First-principles data

Formula	System	Functional	Remark	Result
OH-terminated α-cristobalite SiO₂(101) with 4.9 single Si-OH groups per nm²	band of the torsion of OH bonded to Si (one mode per cell) at the reacting site before the step O-HfI3* + H2S → O-HfI2(SH)* + HI (earlier: HfI4 binds at O-H and loses I as HI), in-plane cell area of 1.6 nm²	rev-vdW-DF2	such values missed their lab check in r2SCAN+rVV10	harmonic frequency ω 449 cm^-1
amorphous HfO₂ with 6.7 F atoms/nm²	Zr atom (bonded to 4 Cl, and to 2 F of the surface) of intact adsorbed ZrCl4, at a coverage of 0.84/nm²	r2SCAN ΔSCF on r2SCAN+rVV10 geometries	its lab check passed, but had no case like this; one small patch, and a learned potential made the glass; the surface is metastable, as it has a lower form; its calibration, in a metal, may not carry over; a bond of the surface opens; less sure for a transition metal in a compound	Zr 3d5/2 core-level binding energy (CLBE, from the surface's pre-adsorption vacuum level, aligned to one measured peak) 188.88 eV